DFT results

Within r2SCAN on HSE06 geometries, interstitial H paired with Ca at the Zr position in baddeleyite (ZrO2) (charge 0, spin 1/2, about C1 symmetry, nucleus: Zr with 7 O at 2.05 to 2.32 Å, 2.14 Å from the atom with the most spin) (remark: this charge is never the stable one; the isotropic part lacks core polarization; in a test radical the isotropic part was over 25% off the all-electron value) is found to have a ⁹¹Zr dipolar hyperfine term T (A∥ = a_iso + 2T) of 0.40 MHz.